DFT results

We ran SevenNet-0 (machine-learned potential) on Ag7 Cu1 [Fm-3m] and found that its shear modulus (VRH average) is 16.77 GPa, its Young's modulus (Voigt–Reuss–Hill average) is 47.47 GPa, its single-crystal elastic constant C11 is 107.9 GPa, its single-crystal elastic constant C12 is 85.89 GPa, its single-crystal elastic constant C44 is 22.27 GPa and its Poisson's ratio (Voigt–Reuss–Hill average) is 0.415.
We ran r2SCAN-L on As1 P1 Ta1 [P2/c] (uniaxial [010] strain of -1.6%) and found that its strain energy is 3.379 meV per atom and its uniaxial stress σ (positive in tension) is -3.825 GPa.
When B2 CoFe [Pm-3m] (+1.6% uniaxial strain along [001]) is calculated with HSE06, the theoretical bandgap is 0.00 eV. In the lab, unstrained CoFe (phase not stated) shows a band gap of 0 eV (metallic, no gap).
We ran r²SCAN on As2 Cd1 K2 Zn1 [P-4m2] and found that its mean atomic volume is 26.0 A^3/atom.
When Al2 As4 N1 Sb5 [Pm] is calculated with r²SCAN, the crystal density is 5.123 g/cm³, the mean nearest-neighbor separation is 2.458 Å, the a-axis lattice constant is 7.544 Å, the lattice constant b is 4.309 Å, the c is 9.855 Å and the interaxial angle β in the conventional cell is 98.87 deg.
We ran HSE06 on Hg2Sn2TeSSe2 [Cm] (remark: doubtful: it includes the strain energy of another functional's geometry) and found that its E$_{form}$ is -0.18 eV atom⁻¹.
When Co1 La1 Pt1 Si2 [P4/nmm] ((100)-layered antiferromagnetic order) is calculated with r²SCAN, the DOS within ~0.2 eV of E$_{F}$ is 0.514 states/eV per atom, the maximum local spin moment is 1.042 Bohr magnetons and the energy relative to the ferromagnetically initialized state is 56.38 meV per Co atom.
When Ni2AuTe6 [P-31m] is calculated with r²SCAN, the mean atomic volume is 24.3 A^3/atom.
When Co3 Ni1 Si4 Zr4 [I-42m] (+1% (001) biaxial strain) is calculated with PBEsol, the strain perpendicular to the (001) plane is -0.782 %.
We ran LDA on Cr1 Ir7 [Fm-3m] (+3% (111) biaxial strain) (remark: doubtful) and found that its magneto-crystalline anisotropy energy per atom (positive values indicate an easy axis) is 0.021 meV per atom.
We ran HISS on La2NiAlO6 [R-3] (spins alternating (10-11) planes) and found that its net magnetization is 0.00 μB/atom.
When F2 O6 P2 Ti1 [P-3] is calculated with rev-vdW-DF2 (remark: doubtful), the direction-averaged hole mass m$_{h}$ (harmonic mean) is 3.854 m₀.
We ran DD-RSH-CAM on Br2 Ga1 I1 [C2/m] (in the ScBr$_{2}$I lattice) and found that its theoretical E$_{g}$^dir is 3.669 eV.
We ran PBEsol on Br4 Cl2 Cs2 Ti1 [I4/mmm] and found that its E$_{form}$ is -1.76 eV atom⁻¹.
When C12H11Cl3CoN6 [P-1] (at 1 GPa) is calculated with HSE06+D3(BJ), the theoretical bandgap is 3.72 eV.
When As4 Bi1 La5 [I4/mmm] (uniaxial [110] strain of -1%) is calculated with AM05, the DOS within ~0.2 eV of E$_{F}$ is 0.100 states/eV per atom.
We ran HSE06 on Fe1 Mn2 Sn3 [Cmmm] (remark: doubtful) and found that its E$_{form}$ is -0.01 eV atom⁻¹.
When Hf2 Pt3 [Cmcm] is calculated with PBEsol, the mean atomic volume is 17.2 A^3/atom.
When S5 Se1 Sn1 Zn5 [Pm] is calculated with PET-OMat-S (machine-learned potential), the shear modulus (VRH average) is 23.42 GPa, the Young's modulus (Voigt–Reuss–Hill average) is 60.76 GPa, the Poisson's ratio (Voigt–Reuss–Hill average) is 0.297, the v$_{L}$ (polycrystal) is 4.385 km/s, the polycrystalline transverse sound velocity is 2.356 km/s and the Θ$_{D}$ (elastic) is 277.6 K.
When PbLaZnNbO6 [R3] is calculated with MACE-MPA-0 (machine-learned potential), the E$_{form}$ is -2.44 eV atom⁻¹.
We ran HISS on BaAg2Si [R3m] and found that its mean atomic volume is 26.3 A^3/atom.
When Cd2HgSnTe4 [P1] is calculated with r2SCANh, the theoretical E$_{g}$^dir is 1.498 eV.
We ran r²SCAN on Mo5 Ta1 Ti1 [Fmm2] and found that its mean atomic volume is 16.0 A^3/atom.
We ran PBEsol+DMFT on Co5 Ti1 [Cm] (+1.5% (010) biaxial strain) and found that its highest long-lived on-site d-electron moment in the paramagnetic (PM) phase is 0.530 Bohr magnetons, its maximum instantaneous local moment of a d shell is 1.627 Bohr magnetons and its quasiparticle mass enhancement is 1.796.